{"compound": "the aqueous equilibrium [Ru(H2O)6]³⁺ + C2H4O7P2⁴⁻ ⇌ [Ru(C2H5O7P2)(OH)(H2O)3]⁻ + 2 H2O", "system": "ligand, in any protonation state: 1-hydroxyethane-1,1-diphosphonate", "method": "LC-ωPBE-D3(BJ)/SMD//B3LYP-D4 with no outer waters", "remark": "the same calculation in ωB97M-V/SMD missed its lab check; the method's mean absolute error on like measurements is 8.8 log units", "decadic logarithm of the complexation constant at 25 °C": 53.7}
{"compound": "C₆H₅N₃ binding to [Au(H₂O)₄]³⁺ in water (giving [Au(C₆H₅N₃)(H₂O)₃]³⁺ + H₂O)", "system": "ligand, in any protonation state: benzotriazole", "method": "ωB97M-V/SMD//B3LYP-D4 with no outer waters", "remark": "this method missed its lab check; the method's mean absolute error on like measurements is 8.1 log units", "decadic logarithm of the complexation constant at 25 °C": 12.2, "ΔrG⦵(25 °C) [kJ mol⁻¹]": -69.6}
{"compound": "reaction [BiF₃(H₂O)₄] + F⁻ ⇌ [BiF₄(H₂O)]⁻ + 3 H₂O in aqueous solution", "method": "r2SCAN-D4/SMD//B3LYP-D4 with 12 explicit outer waters", "remark": "the same calculation in ωB97M-V/SMD missed its lab check; the method's mean absolute error on like measurements is 1.9 log units", "decadic logarithm of the complexation constant at 25 °C": 0.7}
{"compound": "the aqueous equilibrium [La(H2O)9]³⁺ + C2O4²⁻ ⇌ [La(C2O4)(H2O)6]⁺ + 3 H2O", "system": "ligand, in any protonation state: oxalate", "method": "ωB97M-V/SMD//B3LYP-D4 with 12 explicit outer waters", "remark": "this method missed its lab check; the method's mean absolute error on like measurements is 1.8 log units", "decadic logarithm of the complexation constant at 25 °C": 6.4, "ΔrG⦵(25 °C) [kJ mol⁻¹]": -36.6}